Calculated properties

With r2SCAN, we obtain for F substituting for O (next to 2 Ti) in Pb2ZrTiO6 (Pmm2) (16.7% F) (remark: doubtful: the cells may differ in a second way, such as a distortion that only some of them made, so their differences needn't come from the stated change) a mean distance from the doped site to its 2 nearest neighbours of 2.118 Å.
With PBEsol, we obtain for Rh substituting for V in rutile VO2 (P42/mnm) (1 in 8) a density of states within about 0.4 eV of the Fermi level of 0.501 states/eV per atom, a spin polarisation near the Fermi level of 60.64 %, a net spin moment of the cell of 5.451 μB and a largest spin moment on one atom of 0.785 μB.
Calculations on CsK11Ga12H12 (C2/m) (middle pair) with r2SCAN yield a calculated gap between filled and empty levels of 0.000 eV.
Calculations on the Ta4VGe3(101) surface (I4/mcm) (11.1 Å film) with r²SCAN+SOC yield a work function of 4.25 eV.
Calculations on the neutral Bi vacancy in Sc10Ga3Bi3 (P-62m) (32-atom cell) with r2SCAN yield a mean outward shift of the defect site's first shell of neighbours of -0.075 Å and a largest shift of a host atom of 0.135 Å.
Calculations on a neutral As vacancy (site 2 of 2) in CdAs2 (Pna21) (24-atom cell) with LDA yield a calculated gap between filled and empty levels of 0.000 eV.
Calculations on the Rh5Zn4Si(101) surface (P4/mmm) (11.6 Å film) with HISS yield a calculated band gap of 0.00 eV.
With HSE06, we obtain for SrPb4SeS4 (Imm2) an energy of mixing from SrPb4Se5 and SrPb4S5 in the Immm structure of -0.334 meV/atom.
With vdW-DF2, we obtain for Al8P5BiAs2 (Pm) (remark: doubtful: it includes the strain energy of another functional's geometry) a formation energy of -0.66 eV/atom.
Calculations on the TiMo4(0001) surface (R-3m) (4.5 Å film) with HSE06 yield a density of states within about 0.2 eV of the Fermi level of 0.951 states/eV per atom.
With r2SCAN, we obtain for Al3Ga3PAs5 (R3) a mean electron effective mass of 0.11 m_e.
Calculations on the ordered Mg0.2Zn0.8Pt(110) surface (P4/mmm) (8.1 Å film) with WC yield a work function of 4.43 eV.